DFT results

With r2SCAN meta-GGA, we obtain for S on Sb's site at the Al core of the 30° Shockley partial in AlSb [F-43m] (Burgers vector 1/6⟨112⟩, line along ⟨110⟩, glide plane (111), core structure: glide set, with its core atoms paired along the line, one defect per 17.5 Å of line) a distance from S to its nearest atom (at the core, charge +1) of 2.47 Å, a Löwdin charge of S (at the core, charge +1) of -0.24 e, a distance of its best site from the core's centre (charge +1) of 3.1 Å and an excess Voronoi volume of its best site in the clean core (charge +1) of -0.2 %.
Calculations on S on C's site at the 30° Shockley partial in C [Fd-3m] (Burgers vector 1/6⟨112⟩, line along ⟨110⟩, glide plane (111), core structure: glide set, with its core atoms paired along the line, one defect per 10.1 Å of line) with r2SCAN meta-GGA yield a distance from S to its nearest atom (in the bulk, charge +1) of 1.68 Å, a Löwdin charge of S (in the bulk, charge +1) of 1.29 e and a Hirshfeld moment of S (in the bulk, charge +1) of 0.34 μB.